Q: What does r2SCAN give for ordered LiTa₀.₅Nb₀.₅O₃ in R3?
A: The cell volume per atom is 10.5 Å^3/atom.

Task: estimate the r2SCAN result for GaIn₂Pd₂ (01-11) in P-3m1 (remark: on (01−11), S next to In and Pd, H to Pd).
Answer: r2SCAN dissociative adsorption energy of H₂S (adjacent fragments) -0.62 eV

Q: What does r2SCAN give for As₇Ga₈N in F-43m?
A: The net magnetization is 0.00 Bohr magnetons per atom.

Task: estimate the r2SCAN result for In₄La₃Mg₇ in C2/m.
Answer: shear modulus μ 30 GPa and Young's modulus (Y) 75 GPa

Q: What does r2SCAN give for the (20-21) surface of Hf2Ni3Si in P63/mmc (no spin)?
A: The surface energy is 2.31 J m-2.

Task: estimate the r2SCAN result for dilute-limit Se incorporation in C₅Hf₄Nb in R-3m.
Answer: solution energy of Se on the C site 1.12 eV, E_sol(Se_C) at the solubility limit 2.47 eV and volume change per Se atom substituting for C 15.3 Å^3

Task: estimate the HSE06 result for Cu₂GeMgTe₄ in I-42m.
Answer: net magnetization 0.00 Bohr magnetons per atom

Q: What does r2SCAN give for C11b HfPd₂?
A: The E_f is -0.82 eV/atom.